Calculated properties

With HSE06, we obtain for carbon substituting for nitrogen in tetragonal HfMoN (P4/nmm) (1 of 8 replaced) a substitution energy of 1.7 eV.
With r2SCAN, we obtain for K substituting for Ba in BaPtGaSn2 (I4mm) (1 in 5) a substitution energy of 1.9 eV.
Calculations on sodium substituting for zinc in LiNbO3-type zinc metagermanate (R3c) (1 of 8 replaced) with PBEsol yield a substitution energy of 1.4 eV.
Calculations on bismuth substituting for mercury in orthorhombic HgZn3Te4 (Pmn21) (1 of 4 replaced) with PET-OMAD-S (machine-learned potential) yield a substitution energy of 0.9 eV.